Calculations on AuNaTe (P63/mmc) with r2SCAN+rVV10 yield a total magnetic moment per atom of 0.00 Bohr magnetons per atom.

Calculations on IrYGe2 (Immm) with r2SCAN yield a total magnetic moment per atom of 0.00 Bohr magnetons per atom.

Calculations on LiBI4 (I-4) with r2SCAN+rVV10 yield a total magnetic moment per atom of 0.00 Bohr magnetons per atom.

Calculations on NaAuS2 (C2/m) with r2SCAN yield a total magnetic moment per atom of 0.00 Bohr magnetons per atom.

With r2SCAN+rVV10, we obtain for TaPb4Se2 (P-3m1) a total magnetic moment per atom of 0.00 Bohr magnetons per atom.

Calculations on Lu2O2IBr (Pmm2) with rev-vdW-DF2 yield a total magnetic moment per atom of 0.00 Bohr magnetons per atom.

Calculations on double perovskite TaYSr2O6 with r2SCAN yield a total magnetic moment per atom of 0.00 Bohr magnetons per atom.

Calculations on Mg5SrAs4 (P2/m) with r2SCAN+rVV10 yield a total magnetic moment per atom of 0.00 Bohr magnetons per atom.

Calculations on AuBaGe (P213) with r2SCAN yield a total magnetic moment per atom of 0.00 Bohr magnetons per atom.

Calculations on Nb2InNaTe4 (P-3m1) with r2SCAN+rVV10 yield a total magnetic moment per atom of 0.00 Bohr magnetons per atom.

With PBE, we obtain for Li2MgPt (F-43m) a total magnetic moment per atom of 0.00 Bohr magnetons per atom.

With r2SCAN, we obtain for RaGe3 (P63/mmc) a total magnetic moment per atom of 0.00 Bohr magnetons per atom.